When F incorporated interstitially just under the mixed Co–Si termination of CoSi₂(110) (most favorable subsurface site in the top 2.15 Å for the most weakly adsorbed atom at a coverage of 4.9 F atoms per nm² (4 per supercell), the rest left on the surface) is calculated with rev-vdW-DF2 (remark: this method missed its lab check on pure metals; metastable, as a structure with a displaced host atom lies over 1 eV lower), the energy relative to adsorbed F is 3.55 eV.
When interstitial O near the SiO₂/Si(111) interface (amorphous SiO₂ layer, 6.2 Å away from interface 1, bonded to 2 silicon atom(s) when the charge is 0 and 2 when it is -2) is calculated with HSE06 (remark: one site in one model; includes a wider rearrangement of the stack; the defect moves or rebonds away from this site; not converged with the cell's size; its depth differs with its charge; this method missed its lab check), the thermodynamic transition level ε(0/-2) relative to the Si valence band maximum is 0.33 eV, the (0/-2) charge transition level below the CBM of Si is 0.80 eV, the (0/-2) charge transition level above the VBM of amorphous SiO₂ is 3.90 eV and the EC − Et (0/-2, a-SiO₂) is 3.57 eV.
When the reaction Si2Cl6 → SiCl3* + SiCl3* (dissociative adsorption; SiCl3 = trichlorosilyl) on bare InAs(110) (1.57 nm² cell) is calculated with ωB97M-V//r2SCAN+rVV10 (remark: not checked against measurements), the adsorption energy before reaction (negative if bound) is -1.00 eV and the reaction energy with the separated reactants as the zero of energy, to the product is -1.64 eV.
We ran HSE06 on r2SCAN geometries on H interstitial at the a+c mixed threading dislocation core in aluminum nitride AlN in P6₃mc (Burgers vector b = 1/3⟨11-23⟩, ξ ∥ [0001], glide plane (1-100), most stable core structure found, defect spacing of 10.0 Å along the dislocation line) (remark: the same calculation in r2SCAN missed its lab check in Si; may not be converged with the cell's size) and found that its defect–dislocation interaction energy at defect charge q = +1, with attraction counted as positive is 2.25 eV and its defect–dislocation interaction energy at defect charge q = -1, with attraction counted as positive is 2.12 eV.
When the reaction O-Sn(iPr)(NMe2)2* + H2O → O-Sn(iPr)(NMe2)(OH)* + HNMe2 (co-reactant's ligand exchange; following O-H* + Sn(iPr)(NMe2)3 → O-Sn(iPr)(NMe2)2* + HNMe2; the grafted Sn is bonded to one O of the surface) on hydroxylated rutile SnO₂ (110) surface with terminal and bridging OH densities of 4.7 and 4.7 nm⁻² respectively (1.29 nm² surface cell) is calculated with RPBE//r2SCAN+rVV10 (remark: r2SCAN+rVV10 missed its lab check on barriers; a lower path may exist; sensitive to the slab's thickness), the activation energy with respect to the adsorbed reactant is 0.59 eV and the ETS relative to separated reactants is 0.33 eV.
We ran optB86b-vdW on a bilayer of α-In2Se3-type In2S3 (fourfold side down) on α-In2Se3-type In2S3 (fourfold side up) in AcBbA BcCaB stacking (under a vertical pressure of 4 GPa, sites lettered from the bottom, anions in capitals) (remark: not checked against measurements; a layer's own planes slip at some shifts, so it may keep its form only by symmetry) and found that its spacing of the atomic planes bounding the van der Waals gap is 2.527 Å, its potential step (top vacuum minus bottom vacuum) is 21.5 mV, its rigid-layer shear (C) mode frequency is 25.9 cm⁻¹, its layer-breathing mode (LBM) frequency for rigid layers is 44.1 cm⁻¹ and its difference in mean electrostatic potential at the atomic sites (upper layer minus lower) is 24.7 mV.
When an additional rhodium atom in the amorphous ZrO₂ matrix (net charge 0, mean of the cells) is calculated with r2SCAN (remark: a learned potential made the glass), the Bader charge of rhodium (Rh) at the saddle point of the diffusion hop is 0.23 e, the transition-state total magnetic moment for migration is 1 μ_B, the dNN(Rh) at the migration transition state is 2.04 Å and the host strain energy at the saddle point of the hop is 2.22 eV.
We ran PBE0-D3(BJ)/SMD//B3LYP-D4 with no outer waters on the aqueous conversion of [Ba(C2O4)(OH)(H2O)6]⁻ (distorted dodecahedral, singlet, ligand bound by 1 carboxyl O) to [Ba(C2O4)(OH)(H2O)4]⁻ (capped trigonal prismatic, singlet, ligand bound by 2 carboxyl O) (balanced by liquid water; ligand, in any protonation state: oxalate) (remark: not checked against measurements) and found that its standard free energy change ΔG° at 25 °C is -10.2 kJ mol⁻¹.